Calculated properties

crystal & system & theory & remark & interaction potential at an internuclear distance of 1.6 Å [eV] & interaction potential at an internuclear distance of 1.8 Å [eV] & interaction potential at an internuclear distance of 2 Å [eV] & interaction potential at an internuclear distance of 2.2 Å [eV] \\
\hline
sodium–copper neutral-atom pair in isolation & state: lowest found, energy reference: free atoms & scalar-relativistic LDA & not checked against measurements & 1.643 & -0.432 & -1.444 & -1.905 \\